Calculated properties

DFT (r2SCAN) gives tetragonal BrCl3H4Yb4 (I4mm, #107) a volume of 17 Å³/atom.
r2SCAN+D3(BJ) predicts that the Zr_Mg defect in AlB2-type B2Mg (P6/mmm, #191) (4.17% Zr doping) has a density of states within about 0.4 eV of the Fermi level of 0.201 states/eV per atom.
DFT (r2SCAN) predicts that the (101) face of tetragonal BiF2Sr2 (I4/mmm, #139) (thickness t = 15.5 Å) (remark: doubtful) has a work function of 2.0 eV.
hybrid DFT (HSE06) predicts that the Hf_Ni^{×} defect in cubic HfNi4Pt (F-43m, #216) (24-atom host supercell) has a density of states within about 0.4 eV of the Fermi level of 0.469 states/eV per atom.